Calculated properties

Calculations on a free-standing 1.33 nm thick (111) film of Ir (Fm-3m) (6 atomic layers, 300 K, current along [1-21]) with PBEsol + non-self-consistent spin-orbit coupling on rescaled r²SCAN geometries (remark: not checked against measurements) yield a ballistic electrical conductance per unit width with a rigid -0.2 eV shift of the Fermi level of 28.4 G₀/nm, a ballistic electrical conductance per unit width with a rigid -0.1 eV shift of the Fermi level of 28.6 G₀/nm, a ballistic electrical conductance per unit width with a rigid +0.1 eV shift of the Fermi level of 27.3 G₀/nm and a ballistic electrical conductance per unit width with a rigid +0.2 eV shift of the Fermi level of 26.7 G₀/nm. With PBE0-D3(BJ) on r²SCAN+rVV10 geometries, we obtain for the reaction P-O + H2O → P-OH + H-O of one molecule with one P-O bond in BPSG (Si28B6P4O75 model, Si:B:P = 14:3:2) (for one 1.57 Å bond taken as typical, with O (linking 1 P and 1 Si at 127°) displaced from the attacked P (4-fold coordinated by O)) (remark: the same calculation in r2SCAN+rVV10 missed its lab check on reaction energies; the glass is a bond-switching model) an E(product) − E(empty glass) − E(free molecule) of -0.32 eV. With rev-vdW-DF2//r²SCAN+rVV10, we obtain for the reaction FC6H4NH2 → C6H5FN* + H* (by C-H scission) on bare Mo(110) (1.12 nm² cell) (remark: not checked against measurements) an energy change of reaction from isolated reactants to adsorbed products of -3.03 eV. With RPBE//r²SCAN+rVV10, we obtain for the reaction O-H* + O-GaMe2* → (O)2GaMe* + CH4 (later ligand exchange; following O-H* + GaMe3 → O-GaMe2* + CH4; the grafted Ga is bonded to one O and one OH of the surface) on OH-covered wurtzite ZnO(0001) with 5.6 bridging OH groups per nm² (surface supercell of 1.08 nm²) (remark: r2SCAN+rVV10 missed its lab check on barriers; may be largely strain; the polar slab has an unscreened field) an E_a from an intermediate of 1.24 eV and an E_a,rev (from an intermediate) of 0.90 eV. With PBEsol on HSE06 geometries, we obtain for Sc on In's site in bixbyite In2O3 (Ia-3) (charge +1, spin 1/2, on the In site with 6 O at a mean 2.19 Å, about C1 symmetry, nucleus: Sc with 6 O at 2.06 to 2.21 Å, part of the defect, 2.19 Å from the atom with the most spin) (remark: not checked against measurements) an eQV_zz/h at the ⁴⁵Sc nucleus of -19.0 MHz. Calculations on Os (P63/mmc) with r²SCAN+SOC + Boltzmann transport yield a phonon-limited electrical resistivity along a at 673 K of 22.8 μΩ cm, an electron-phonon resistivity at 673 K along [001] of 14.9 μΩ cm and a ρ_ph,avg at 673 K (average over directions) of 19.3 μΩ cm. Calculations on substitutional Ag on the Co site adjacent to a missing Co atom in fluorite-type CoSi2 (most stable configuration on the diffusion path) with r²SCAN (remark: not checked against measurements) yield a relaxation volume of 7.0 Å3. Calculations on an ordered monolayer of the phosphonic acid C18H39O3P (R-PO(OH)2 → RPO3* + H2, R = octadecyl) on bare (100)-oriented copper surface (coverage 5.26 molecules nm⁻², 2 per surface cell) with rev-vdW-DF2 (remark: this kind of calculation missed its lab check) yield a monolayer thickness (top atom of the uncoated surface to top atom of the molecules, excluding H) of 22.7 Å. Calculations on aqueous-phase scission of the silicon–oxygen bond in Si(OH)3-OSiH3 (a molecular model for SiO2) by the H2F3⁻ ion (3 additional explicit H₂O, etchant at 1 mol L⁻¹, associative reaction path) with ωB97M-V/SMD//B3LYP-D4 (remark: this method missed its lab check; the change with temperature is unreliable) yield a ΔG‡ at 80 °C (maximum rise in G from the reactants or any prior minimum) of 56.6 kJ mol⁻¹ and a per-bond log10 TST rate (rate in s⁻¹) for 1 M etchant at T = 80 °C of 4.5. With PBE0-D3(BJ)//ωB97X-D3(BJ), we obtain for the dissociation of gaseous W(CO)3(N2) into W(CO)2(N2) and CO (remark: not checked against measurements) a D_0 of 2.60 eV. With DFT-LDA, we obtain for polar orthorhombic (Pca21) ZrO2 with Sc on 12.5% of the cation sites and F on 6.25% of the anion sites (stress-free, one quasi-random Zr28Sc4O60F4 cell, single domain, axis 1 the long one and 3 along the polarization as counted from fluorite) (remark: not checked against measurements) an elastic stiffness C44 of 82 GPa, an elastic stiffness C55 of 88 GPa and an elastic stiffness C66 of 120 GPa. Calculations on substitutional La on the Al site in sapphire (Al2O3) (charge +2, spin 1, about C1 symmetry, nucleus: Al with 5 O at 1.78 to 2.01 Å, 2.25 Å from the atom with the most spin, mean of 2 alike) with PBEsol on HSE06 geometries yield an aluminum-27 nuclear quadrupole coupling eQV_zz/h of -7.87 MHz and a N↑ − N↓ in the atom's Voronoi cell of -0.001 electrons. With r²SCAN with semicore states, we obtain for a Zn atom (bonded to 4 O at 1.93 to 2.01 Å) in amorphous GaZnO_x (Ga/Zn = 1/2) (pristine, quenched model 2) (remark: such values missed their lab check; a learned potential made the glass) a nuclear quadrupole coupling constant C_Q of ⁶⁷Zn of 27.8 MHz. Calculations on slip by [001] on (010) in Ag3Sn (Pmmn) (between atomic planes 2.40 Å apart, axes b < c < a) with LDA on r²SCAN geometries (remark: not checked against measurements) yield an unstable SFE with out-of-plane relaxation only of 595 mJ/m². Calculations on a single Al adatom on bare MgO(100) (unreacted with the surface) with rev-vdW-DF2 (remark: the same calculation in r2SCAN+rVV10 missed its lab check) yield an energy released on adsorbing a free atom from vacuum (positive if exothermic) of 1.24 eV. With G₀W₀@r²SCAN, we obtain for amorphous In-Ga-Zn oxide (In:Ga:Zn = 1:3:2) (remark: a learned potential made the glass; larger cells give narrower gaps) a calculated band gap counting localized tail states as band states of 3.39 eV. Calculations on the gas-phase reaction WO2Br2 → WOBr2 + O with a collision-limit estimate on ωB97M-V//PBE0-D3(BJ) (remark: not checked against measurements; unsure, as CCSD(T) disagrees; a ground state's spin is unsure) yield an upper bound on log10(k∞/s⁻¹) at 200 °C of -53.5, an upper bound on log10(k∞/s⁻¹) at 300 °C of -41.1 and an upper bound on log10(k∞/s⁻¹) at 400 °C of -32.3. Calculations on interstitial O in amorphous Ga-Zn oxide (Ga:Zn = 5:1) (at a site where it rests at charge 0 as a peroxide ion, with O bonded to Ga at 1.93 Å, Ga at 1.95 Å, and O bonded to Ga at 2.02 Å, Ga at 2.04 Å, Fermi level at the conduction band minimum, against ½O2) with r²SCAN (remark: a learned potential made the glass; not checked against measurements, and a related check on crystals missed; one site in one model; includes a lasting rearrangement of the glass) yield an E_form, charge state 0 of 0.74 eV and an E_form, charge state -2 of -2.24 eV. Calculations on aqueous-phase Si–C scission by HF in the Si(OH)3-CH2SiH3 cluster model of SiC or SiCO (no further explicit waters, etchant at 1 mol/L, a second alternative to the lowest path found, dissociative path) with DLPNO-CCSD(T)/CBS//B3LYP-D4 plus ωB97M-V/SMD solvation (remark: this method missed its lab check) yield a ΔG‡ at 25 °C (maximum rise in G from the reactants or any prior minimum) of 174.3 kJ mol⁻¹. With LC-ωPBE-D3(BJ)/SMD//B3LYP-D4 with no outer waters, we obtain for the aqueous conversion of [HfF3(H2O)5]⁺ (dodecahedral, singlet) to [HfF3(H2O)4]⁺ (capped trigonal prismatic, singlet) (mass-balanced with liquid-phase water) (remark: not checked against measurements; a structure keeps a stray imaginary mode) a standard Gibbs energy change at 25 °C of -4.2 kJ mol⁻¹. With HSE06 ΔSCF on r²SCAN geometries, we obtain for an O-on-N antisite defect adjacent to a missing N atom in sinoite (Si2N2O) (charge -2, atom: Si with 1 O at 1.67 Å, 2 N at 1.75 to 1.81 Å and 1 Si at 2.36 Å, 2.7 Å from the defect) (remark: such values missed their lab check; the frozen core may make Si's shifts 10 to 20% too large) a Si 2p binding energy shift with respect to the pristine bulk of -2.96 eV. With ωB97X-D3(BJ), we obtain for the transition state of the gas-phase abstraction Ru(EtCp)(dmpd) + CH3 → Ru(cyclo[C(CHCH3)CHCHCHCH])(dmpd) + CH4 (doublet path; dmpd: 2,4-dimethylpentadienyl) a C···H separation in the bond undergoing cleavage of 1.29 Å, a Mayer bond index of the breaking C···H bond of 0.53, a forming C–H bond length of 1.40 Å and a Mayer bond order of the forming C-H bond of 0.51. With r²SCAN+rVV10, we obtain for the reaction O-H* + MoO2Cl2 → O-MoO2Cl* + HCl at a full inhibitor layer of butanethiol (bound by BuSH + OH* → C4H9S* + H2O; 3.3 per nm²), less one molecule per cell, on amorphous HfO2 with 6.7 OH/nm² (supercell area of 1.19 nm²) (remark: one patch of a glass that a learned potential made) a q_Bader of the reacting O atom at the transition state of -1.22 e, a q_Bader of the reacting H atom at the transition state of 0.59 e, a q_Bader of the reacting Mo atom at the transition state of 2.57 e and a q_Bader of the reacting Cl atom at the transition state of -0.70 e. With ωB97M-V//ωB97X-D3(BJ), we obtain for the gas-phase dissociative ionization e⁻ + GeHEt2 → GeEt2⁺ + H + 2 e⁻ (remark: not checked against measurements) a thermodynamic threshold energy at 0 K of 9.83 eV. With r²SCAN, we obtain for substitutional C on the O site adjacent to substitutional C on the O site in monoclinic Ga2O3 (minimum-energy configuration at every charge state) (remark: not checked against measurements) a (+2/+1) defect level above the top of the valence band of 1.93 eV, a shift per unit pressure of the (+2/+1) defect level measured from the valence band edge, E_T − E_V of -10 meV/GPa and a pressure coefficient of E_C − ε(+2/+1) of 55 meV/GPa. With rev-vdW-DF2, we obtain for one Na atom on suspended single-layer 1H-TaS2 with two vertically aligned S vacancies, one per face (activated state for permeation through the membrane) a sheet deformation energy of 2.67 eV. Calculations on a C atom (bonded to 2 H and O, and to Rh of the surface) of intact adsorbed HCHO on bare (111)-oriented rhodium surface (θ = 1.01 nm⁻²) with RPBE ΔSCF on r²SCAN+rVV10 geometries (remark: not checked against measurements) yield a C 1s core-electron binding energy shift (ΔCEBE) relative to C attached to 2 H and O in an isolated HCHO molecule, once the adsorbate-free surface's work function is added of -5.11 eV. Calculations on the gas-phase reaction Zr(NH2)2(NMe2)2 → Zr(NH2)2(NMe2) + NMe2 with PBE0-D3(BJ) yield a Zr-N bond length to the leaving ligand in the reactant of 2.043 Å, a sum of Wiberg-Mayer bond orders to the leaving ligand of 0.95, a relaxed force constant of the dissociating bond of 273 N/m, a sum of Bader atomic charges over the leaving ligand in the reactant of -0.59 e and an electronic dissociation energy with fragments kept at their geometries in the reactant of 387 kJ mol⁻¹. With r²SCAN+rVV10, we obtain for atomic O adsorbed on fluorinated anatase TiO2(001), with 4.7 terminal F per nm² (θ = 0.78 nm⁻²) (remark: not checked against measurements; the real surface's reconstruction is left out) an adsorption energy, defined as E(adsorbate/surface) − E(surface) − E(free adsorbate) of -2.03 eV and a binding energy relative to ½ O2 (negative = more stable than ½ O2) of 0.80 eV. Calculations on the CCl2⁺ + I + 2e⁻ channel in electron ionization of gaseous CCl2I with B2GP-PLYP-D3(BJ)//ωB97X-D3(BJ) (remark: not checked against measurements) yield a thermodynamic threshold energy at 0 K of 10.73 eV. Calculations on gaseous TiCl2(OMe)2 (name: dichlorodimethoxotitanium) with ωB97M-V//ωB97X-D3(BJ) yield a ΔE for cation relaxation from the neutral equilibrium structure of -0.70 eV and a change in anion energy upon geometry optimization from the neutral structure of -0.79 eV. Calculations on an O atom (bonded to 1 Ga and 2 Zn; 2.80 Å from the defect) at an O vacancy holding one H (charge +1; as H on metal; the missing O was bonded to 2 Ga and 2 Zn; nearest metals Zn at 1.6 Å, Zn at 1.9 Å, Ga at 3.1 Å, Zn at 3.1 Å and Ga at 3.2 Å) in amorphous Ga-Zn oxide (Ga:Zn = 1:1) with r²SCAN (remark: such values missed their lab check; a learned potential made the glass; includes a lasting rearrangement of the glass) yield a C_Q(¹⁷O) of 5.66 MHz and an EFG asymmetry parameter η of 0.08.